Task: estimate the r²SCAN result for open-framework Si (Si24) in Cmcm (-2.25% biaxial strain in the (001) plane).
Answer: E(ε) − E(0) 14.61 meV atom⁻¹ and ⟨σ_∥⟩ (tension positive) -4.876 GPa

Q: What does PET-OMat-S (machine-learned potential) give for wurtzite GaSb in P63mc, no. 186?
A: The V/N is 30 Å3/atom.

Task: estimate the PBE result for SnSiGe2 in P3m1, no. 156 (remark: without LO-TO splitting).
Answer: maximum zone-center phonon frequency (no LO-TO splitting) 342 cm^-1

Task: estimate the r²SCAN result for GeSi6C7 in R3m (on the lattice of SnSi6C7).
Answer: calculated band gap E_g 2.0 eV

Task: estimate the PBE+D3(BJ) result for GaBNP in P-6m2 (+2.4% uniaxial strain along [11-20]).
Answer: unit-cell parameter a 3.198 angstrom, unit-cell parameter c 6.709 angstrom, D_calc 3.453 g cm⁻³, mean nearest-neighbour distance 1.851 angstrom, distance from phosphorus to the closest atom in its first coordination shell 1.846 angstrom and longest P bond length in the first coordination shell 1.869 angstrom

Q: What does GFN1-xTB (tight binding) give for Ru11Ir in Pmm2?
A: The V/N is 14 Å3/atom.

Task: estimate the PBEsol result for TaW in Cmmm, no. 65 (remark: doubtful: it includes the strain energy of another functional's geometry).
Answer: formation energy from the elements -0.1 eV/atom

Q: What does LDA give for CdHgZnS3 in Imm2, no. 44 ([001]–[100] shear strain: +6.75%)?
A: The hole conductivity effective mass (directional harmonic mean) is 0.194 m0, the E(ε) − E(0) is 10.07 meV atom⁻¹ and the shear stress σ_s is 2.138 GPa.

Task: estimate the PBEsol result for BaSrCa2Sn2 in Pmn21, no. 31.
Answer: formation energy from the elements -0.7 eV/atom

Task: estimate the rev-vdW-DF2 result for TiNbS4 in P-6m2, no. 187 (remark: doubtful: it includes the strain energy of another functional's geometry).
Answer: formation energy from the elements -1.3 eV/atom

Task: estimate the LDA result for a two-dimensional structure of AlPN2.
Answer: electron effective mass 0.31 m0

Q: What does PBE give for MoReSn2S8 in P3m1, no. 156 (biaxially strained by -2% in the (0001) plane)?
A: The average DOS within approximately ±0.4 eV of the Fermi level is 0.267 states/eV per atom.

Q: What does SevenNet-0 (machine-learned potential) give for AuCoAs in P-62m, no. 189 (remark: doubtful: it relaxed to a cell whose proportions differ from the given one's by over 8%)?
A: The lowest q = 0 optical phonon frequency ν_opt (minus sign if imaginary) is -94.28 cm^-1.

Q: What does HSE06 give for ScLaBiFeO6 in R3 (+2.4% biaxial strain in the (0001) plane)?
A: The calculated band gap E_g is 3.4 eV.

Task: estimate the r²SCAN result for PbHfO2S in P4/mmm (at 6 GPa).
Answer: electron effective mass 0.18 m0

Q: What does r²SCAN give for CdInAlO4 in R3m, no. 160 (biaxially strained by +1.6% in the (11-20) plane)?
A: The electron effective mass is 0.25 m0.